First-principles data

Task: estimate the DFT (PBEsol) result for the (001) surface of SrTlO$_{2}$Br in P2$_{1}$/m (16.4 Å thin film).
Answer: surface energy 0.5 J/m2

Task: estimate the DFT (r2SCAN) result for Sr substituting for Bi (6-fold site) in BiNbO4 in P-1 (25% Sr).
Answer: lattice constant a 5.576 Å, lattice constant b 7.758 Å, lattice constant c 7.787 Å, mean distance from the doped site to its 6 nearest neighbours 2.573 Å and change in volume per atom -0.476 %

Task: estimate the DFT (PBEsol) result for BiCrF$_{6}$ in R$\bar{3}$.
Answer: largest spin moment on one atom 2.496 μB

Task: estimate the DFT (PBEsol) result for the (11$\bar{2}$0) surface of Sc$_{4}$Au$_{2}$AgGa in R$\bar{3}$m (7.1 Å thin film).
Answer: density of states within about 0.2 eV of the Fermi level 0.857 states/eV per atom

Task: estimate the SOGGA result for a neutral molybdenum vacancy (V$_{\mathrm{Mo}}$) (site 1 of 2) in TaWMo$_{2}$N$_{4}$ in C2 (supercell size: 24 atoms, reference: pure elements) (remark: doubtful: it includes the strain energy of another functional's geometry).
Answer: defect formation energy -0.6 eV

Q: What does DFT (r2SCAN) give for a neutral As interstitial in RbNaPtAs2 in C2/c (30-atom cell)?
A: The largest shift of a host atom is 0.664 Å.

Q: What does SevenNet-l3i5 (machine-learned potential) give for Ti$_{5}$Co in P6$_{3}$/mmc?
A: The bulk modulus is 115 GPa.

Task: estimate the DFT (r2SCAN) result for a neutral antimony vacancy (V$_{\mathrm{Sb}}$) (site 3 of 4) in ordered In$_{0.8}$Ga$_{0.2}$As$_{0.2}$Sb$_{0.8}$ in Imm2 (30-atom supercell).
Answer: calculated gap between filled and empty levels 0.000 eV